Calculated properties

crystal; symmetry; system; theory; remark; Fermi contact term for ⁶⁹Ga [MHz]; ⁶⁹Ga anisotropic hyperfine parameter b (A∥ = a + 2b) [MHz]
β-gallium sesquioxide; -; complex of a fluorine substitutional on oxygen and a missing gallium atom, charge -1, spin 1/2, on the Ga site with 4 O at a mean 1.84 Å and the O site with 3 Ga at a mean 1.91 Å, about Cs symmetry, nucleus: Ga with 4 O at 1.82 to 1.86 Å, 4.28 Å from the atom with the most spin; HSE06; the isotropic part lacks core polarization; -4.02; 0.41
InGaZnO4 (indium gallium zinc oxide); P2/m; complex of a fluorine substitutional on oxygen and a fluorine interstitial, Ga and Zn ordered in rows, charge +2, spin 1, on the O site with 2 Ga and 2 Zn at a mean 1.99 Å, about C1 symmetry, nucleus: Ga with 5 O at 1.87 to 2.07 Å, 1.94 Å from the atom with the most spin; DD-PBE0 on HSE06 geometries; "the defect's images may have set the spin's place; the isotropic part lacks core polarization"; -35.6; 0.41
GaAs (gallium monoarsenide); -; arsenic antisite on the gallium site, charge +1, spin 1/2, about Td symmetry, nucleus: Ga with 4 As at 2.45 to 2.46 Å, 4.7 Å from the atom with the most spin, mean of 6 alike; HSE06; the isotropic part lacks core polarization; 1.82; 0.09
GaN (gallium mononitride); -; sodium substitutional on gallium, charge 0, spin 1, about Cs symmetry, nucleus: Ga with 4 N at 1.93 to 1.94 Å, 1.94 Å from the atom with the most spin, mean of 2 alike, the higher in isotropic coupling's size of 2 such; HSE06; the isotropic part lacks core polarization; -52.0; 0.49